Simulation summary

[perturbation theory (r2SCAN)] HfCuTlS3 in P2_1/m, temperature: 900, bands: hse06, carriers: electrons, doping: 19: electronic dielectric constant supplied to AMSET = 7.8
[perturbation theory (r2SCAN)] SbP in Pnma, temperature: 600, bands: hse06, carriers: electrons, doping: 19: electronic dielectric constant supplied to AMSET = 17.9
[perturbation theory (r2SCAN)] CuLi2Sb in F-43m, temperature: 600, bands: hse06, carriers: holes, doping: 19: electronic dielectric constant supplied to AMSET = 14.6
[perturbation theory (r2SCAN)] Al2GeS in I-42d: electronic dielectric constant supplied to AMSET = 8.9
[perturbation theory (r2SCAN)] CuAgSiTe3 in Cc, temperature: 300, bands: hse06, carriers: holes, doping: 19: electronic dielectric constant supplied to AMSET = 12.9
[perturbation theory (r2SCAN)] Co3Sn3Ge3IrTe6 in R-3, temperature: 300, bands: hse06, carriers: electrons, doping: 19: electronic dielectric constant supplied to AMSET = 20.6
[perturbation theory (r2SCAN)] Ge3SiTe6 in P1: electronic dielectric constant supplied to AMSET = 9.1
[perturbation theory (r2SCAN)] In4Bi2S9 in P2_1/m: electronic dielectric constant supplied to AMSET = 8.1
[perturbation theory (r2SCAN)] La3Au3BiSb3 in R3c, temperature: 900, bands: hse06, carriers: holes, doping: 19: electronic dielectric constant supplied to AMSET = 24.1
[perturbation theory (r2SCAN)] MoLa6O12 in R-3: electronic dielectric constant supplied to AMSET = 4.6
[perturbation theory (r2SCAN)] ScYTe2SeS in P1, temperature: 600, bands: hse06, carriers: holes, doping: 19: electronic dielectric constant supplied to AMSET = 29.9
[perturbation theory (r2SCAN)] Cu9Sc5Se12 in Pm: electronic dielectric constant supplied to AMSET = 11.4